Computed values

| crystal | space group | functional | remark | effective mass of electrons [m_e] |
|---|---|---|---|---|
| LuRbTe2 | #166 | WC | - | 0.45 |
| Ca2PbSe4Sr | #10 | r2SCAN-L | - | 0.34 |
| Se4SiTl2Zn | #121 | SOGGA11 | doubtful: it relaxed to a cell whose proportions differ from the given one's by over 8% | 0.37 |
| ordered LiIn0.5Al0.5Se2 | #82 | r²SCAN | - | 0.30 |
| IrSiTa | #216 | GGA-PBEsol | - | 0.24 |
| Li2Na2O4Zr | #12 | r2SCAN+D3(BJ)-ATM | - | 0.65 |
| KBC | P63/mmc | r²SCAN | - | 0.30 |
| AgF8LuSr2 | #139 | MS0 | - | 0.59 |